Computed values

| Crystal | Symmetry | Method | Result |
|---|---|---|---|
| monoclinic C3GaNSi3 | Pm | r²SCAN | n (E ∥ b) 2.480; refractive index with the optical electric field at polar angle 1° from the z-axis and azimuthal angle 0° from the x-axis 2.486; refractive index with the optical electric field at polar angle 89° from the z-axis and azimuthal angle 180° from the x-axis 2.540 |
| MgIn2Te4 | P-42m | r2SCAN and r2SCAN+rVV10 | refractive index for light polarized perpendicular to the c axis 2.787; refractive index for light polarized along the c axis 2.740 |